When a (100)-oriented surface of cubic lead titanate (Pm-3m) (same facet, different termination) is calculated with DFT (r2SCAN), the surface energy σ is 0.89 J m⁻². When CaGeO<sub>2</sub>(O<sub>2</sub>) (P2/c) is calculated with DFT (r2SCAN), the volume per atom is 13.8 Å³ per atom. We ran DFT (r2SCAN) on LiAgFeNbO<sub>5</sub> (Pca2<sub>1</sub>) and found that its calculated bandgap energy is 1.59 eV. When AlGe2N3 (Cc) is calculated with DFT (r2SCAN), the formation enthalpy is -0.39 eV/atom.